Q: What does r2SCAN+rVV10 give for CdZnTe2 (P-4m2)?
A: The {001} Wulff area fraction is 2.3 %.

Task: estimate the r2SCAN+rVV10 result for YZnSn2 (P4/nmm) (face: (0 0 1)).
Answer: {001} Wulff area fraction 1 %